Calculated properties

Task: estimate the r2SCAN meta-GGA result for HfFe6Ge6 (P6/mmm, no. 191).
Answer: elastic shear modulus 88 GPa and E 220 GPa

Task: estimate the r2SCAN meta-GGA result for Ni4Zn3Si (Im-3m).
Answer: elastic shear modulus 41 GPa and E 116 GPa

Task: estimate the r2SCAN+rVV10 result for yavapaiite-type BaGe(PO4)2 (C2/m, no. 12).
Answer: elastic shear modulus 56 GPa and E 138 GPa

Task: estimate the r2SCAN meta-GGA result for Ca2Mn2Ni15 (R-3m, no. 166).
Answer: elastic shear modulus 76 GPa and E 193 GPa

Q: What does r2SCAN+rVV10 give for LaIn5 (Cmmm)?
A: The elastic shear modulus is 19 GPa and the E is 51 GPa.

Q: What does r2SCAN+rVV10 give for RbUBr6 (R-3, no. 148)?
A: The elastic shear modulus is 6 GPa and the E is 17 GPa.

Q: What does r2SCAN meta-GGA give for YZr3N (Pm-3m, no. 221)?
A: The elastic shear modulus is 51 GPa and the E is 134 GPa.

Task: estimate the r2SCAN meta-GGA result for CaNi3Sb2 (C2/m).
Answer: elastic shear modulus 38 GPa and E 101 GPa